First-principles data

gaseous VCp(OH), name: (cyclopentadienyl)(hydroxo)vanadium | ωB97M-V//ωB97X-D3(BJ) | V 3d contribution to the hole orbital after ionisation without geometry relaxation 73 % | V 4s contribution to the hole orbital after ionisation without geometry relaxation 20 % | RMS radius of the orbital vacated by vertical ionization 1.3 Å